DFT results

Within LDA, monoclinic Ge4NbW(110) surface (space group C2/m) (film thickness 6.2 Å) is found to have a density of states within about 0.2 eV of the Fermi level of 0.631 states/eV per atom.
Within r2SCAN+D3(BJ), a nanosheet of monoclinic Hf3Se4TaTe4 (space group Cm) (number of layers: 1) is found to have a density of states within about 0.2 eV of the Fermi level of 0.381 states/eV per atom.
Within HSE06, monoclinic Ag3Au2Zn6(100) surface (space group C2/m) (film thickness 12.5 Å) is found to have a density of states within about 0.2 eV of the Fermi level of 0.344 states/eV per atom.
Within PBEsol, hexagonal LaRh2(10-10) surface (space group P63/mmc) (film thickness 4.6 Å) is found to have a density of states within about 0.2 eV of the Fermi level of 1.404 states/eV per atom.
A nanosheet of monoclinic S8Sn2TiV (space group P2/m) (number of layers: 1) was studied in r2SCAN, where its density of states within about 0.2 eV of the Fermi level equals 0.135 states/eV per atom, its spin polarisation near the Fermi level equals 90.39 % and its largest spin moment on one atom equals 1.025 μB.
Within r2SCAN, a slab cut parallel to the (110) plane of RuTaZr (~11 Å thick, outermost Ru replaced by Fe) is found to have a density of states within about 0.2 eV of the Fermi level of 0.801 states/eV per atom.
Within optPBE-vdW, Ti3GaN (space group P4/mbm) is found to have a density of states within about 0.2 eV of the Fermi level of 0.769 states/eV per atom.
monoclinic C3Ti2W2 (space group C2/m) was studied in HSE06, where its density of states within about 0.2 eV of the Fermi level equals 0.271 states/eV per atom.
Within PBEsol, tetragonal CuDy2Ga (space group P4/mmm) (remark: not the ground state) is found to have a density of states within about 0.2 eV of the Fermi level of 4.791 states/eV per atom, a mean Fermi velocity of 0.594 10⁵ m/s, a spin polarisation near the Fermi level of -84.89 % and a largest spin moment on one atom of 4.682 μB.
Within HISS, orthorhombic Ge6TaTi2(001) surface (space group C222) (film thickness 6.7 Å) is found to have a density of states within about 0.2 eV of the Fermi level of 0.575 states/eV per atom.
trigonal Ag8Cu(0001) surface (space group P-31m) (film thickness 13.9 Å) was studied in PBEsol, where its density of states within about 0.2 eV of the Fermi level equals 0.317 states/eV per atom.
A slab cut parallel to the (10-10) plane of CuHf6Te2 (film thickness ~13 Å, plane indexed on the ordered lattice, Sn replacing the outermost Hf atoms) was studied in rev-vdW-DF2, where its density of states within about 0.2 eV of the Fermi level equals 0.598 states/eV per atom.